DFT-r2SCAN predicts that Li4CaSb2 (R-3m, No. 166) has a ΔH_f of -0.9 eV atom⁻¹.

r2SCAN+rVV10 gives ZrPb2S5Se (P3m1, No. 156) a ΔH_f of -0.7 eV atom⁻¹.